r2SCAN+rVV10 predicts that silicon diselenide in I-42d has a 1D u_rms(Si) at 298 K of 0.097 Å and a 1D u_rms(Se) at 298 K of 0.110 Å.

r2SCAN+rVV10 predicts that Ge2TeSe in Pm has a 1D u_rms(Ge) at 298 K of 0.119 Å, a 1D u_rms(Te) at 298 K of 0.100 Å and a 1D u_rms(Se) at 298 K of 0.119 Å.

r²SCAN gives monoclinic gallium sesquisulfide a 1D u_rms(Ga) at 298 K of 0.098 Å and a 1D u_rms(S) at 298 K of 0.102 Å.

r2SCAN+rVV10 gives Cd2TeSe in R3m a 1D u_rms(Cd) at 298 K of 0.161 Å, a 1D u_rms(Te) at 298 K of 0.147 Å and a 1D u_rms(Se) at 298 K of 0.136 Å.

r²SCAN predicts that Li2VO2(PO4) in Pna2_1 has a 1D u_rms(Li) at 298 K of 0.126 Å, a 1D u_rms(V) at 298 K of 0.075 Å, a 1D u_rms(P) at 298 K of 0.071 Å and a 1D u_rms(O) at 298 K of 0.091 Å.

r2SCAN+U gives GeMoO4 in I4_1md a 1D u_rms(Ge) at 298 K of 0.055 Å, a 1D u_rms(Mo) at 298 K of 0.052 Å and a 1D u_rms(O) at 298 K of 0.067 Å.

r2SCAN+rVV10 predicts that GeAsP in C2 has a 1D u_rms(Ge) at 298 K of 0.100 Å, a 1D u_rms(As) at 298 K of 0.104 Å and a 1D u_rms(P) at 298 K of 0.104 Å.

r²SCAN predicts that Na2TiF6 in P321 has a 1D u_rms(Na) at 298 K of 0.135 Å, a 1D u_rms(Ti) at 298 K of 0.116 Å and a 1D u_rms(F) at 298 K of 0.152 Å.

r2SCAN+rVV10 gives MgSnAsP in Cc a 1D u_rms(Mg) at 298 K of 0.117 Å, a 1D u_rms(Sn) at 298 K of 0.100 Å, a 1D u_rms(As) at 298 K of 0.103 Å and a 1D u_rms(P) at 298 K of 0.102 Å.

r²SCAN predicts that CaGe2NbO7 in C2 has a 1D u_rms(Ca) at 298 K of 0.111 Å, a 1D u_rms(Ge) at 298 K of 0.071 Å, a 1D u_rms(Nb) at 298 K of 0.066 Å and a 1D u_rms(O) at 298 K of 0.101 Å.

r2SCAN+rVV10 gives Ag2HgSiTe3Se in Cm a 1D u_rms(Ag) at 298 K of 0.204 Å, a 1D u_rms(Hg) at 298 K of 0.193 Å, a 1D u_rms(Si) at 298 K of 0.120 Å, a 1D u_rms(Te) at 298 K of 0.146 Å and a 1D u_rms(Se) at 298 K of 0.140 Å.

r²SCAN gives AuGeP in C2 a 1D u_rms(Au) at 298 K of 0.076 Å, a 1D u_rms(Ge) at 298 K of 0.078 Å and a 1D u_rms(P) at 298 K of 0.075 Å.

r2SCAN+U predicts that GaAlVF6 in P312 has a 1D u_rms(Ga) at 298 K of 0.180 Å, a 1D u_rms(Al) at 298 K of 0.117 Å, a 1D u_rms(V) at 298 K of 0.117 Å and a 1D u_rms(F) at 298 K of 0.143 Å.

r²SCAN predicts that AgAlSeS in Cc has a 1D u_rms(Ag) at 298 K of 0.171 Å, a 1D u_rms(Al) at 298 K of 0.105 Å, a 1D u_rms(Se) at 298 K of 0.115 Å and a 1D u_rms(S) at 298 K of 0.113 Å.

r²SCAN gives Ag4CdGe2S7 in Cc a 1D u_rms(Ag) at 298 K of 0.200 Å, a 1D u_rms(Cd) at 298 K of 0.148 Å, a 1D u_rms(Ge) at 298 K of 0.108 Å and a 1D u_rms(S) at 298 K of 0.134 Å.

r2SCAN+rVV10 gives In2Se3 in Cc a 1D u_rms(In) at 298 K of 0.127 Å and a 1D u_rms(Se) at 298 K of 0.130 Å.